Calculated properties

LAK on r2SCAN geometries predicts that an O atom (bonded to 1 In, 1 Ga and 1 Zn at 1.84 to 2.13 Å) (the higher in coupling of 2 such) in amorphous InGaZnO4 (defect-free, quenched sample 5) (remark: such values missed their lab check; a learned potential made the glass) has a ¹⁷O quadrupolar coupling constant C_Q of 3.78 MHz.